DFT results

Compound; Space group; System; Theory; CQ(⁷³Ge) [MHz]; ∫(ρ↑ − ρ↓) dV over the atom's Voronoi cell [electrons]
rutile GeO2; P4_2/mnm, tetragonal; Ga-Ga pair (Ga_Ge–Ga_Ge), charge 0, spin 1, about Cs symmetry, nucleus: Ge with 6 O at 1.82 to 1.93 Å, 1.93 Å from the atom with the most spin; DD-PBE0 on HSE06 geometries; 19.2; -0.008